Calculated properties

* CaRuO4 [I41/amd], neutral H at an interstitial site, calculated in a cell of 48 atoms: rVV10 net spin moment of the cell 1 μB, largest spin moment on one atom 1.007 μB